First-principles data

formula; symmetry; system; method; remark; result
TiSi2; Fddd, no. 70; random distribution of Mo on the Ti sublattice, c = 6.2/100 per lattice site, or 19% relative to Ti sites only, static ions, directional average; r2SCAN + Kubo-Greenwood on PBEsol geometries; the extrapolation to zero broadening is over 20% unsure; "residual (zero-temperature) resistivity 50.4 μΩ cm; residual resistivity per unit defect concentration 8.1 μΩ cm per % of sites"
CoCl2(10-14) with a single CoCl2 unit added; -; reaction Co* + 2 Cl* + 2 NH3(g) → CoCl2(NH3)2(g) at the added Co atom (originally bonded to 4 Cl), 1.49 nm² surface cell; RPBE//r2SCAN+rVV10; "not checked against measurements; another spin state is close in energy; its electronic state is in doubt"; overall reaction energy, normalized per atom removed -1.27 eV
clean Si0.75Ge0.25(001)-2×1 slab; -; band of the bend of SiH bonded to three Si (2 modes per cell) at the reacting site after the step AsH3(g) → AsH2* + H* (at the two atoms of one dimer (bare Si and bare Si)), cell area 2.4 nm²; rev-vdW-DF2; the product may have lower forms; harmonic freq. (intensity-weighted avg.) 596 cm-1
theta-Al2O3; -; missing O atom neighboring a Mg dopant on an Al site, charge 0, spin 1/2, on the O site with 3 Al at a mean 1.83 Å and the Al site with 6 O at a mean 1.93 Å, about C1 symmetry, nucleus: Al with 5 O at 1.85 to 1.91 Å, 3.45 Å from the atom with the most spin; DD-PBE0 on HSE06 geometries; "this charge is never the stable one; the isotropic part lacks core polarization"; "isotropic ²⁷Al HFCC 39.1 MHz; ²⁷Al dipolar hyperfine coupling b (A_∥ = a_iso + 2b) 5.69 MHz"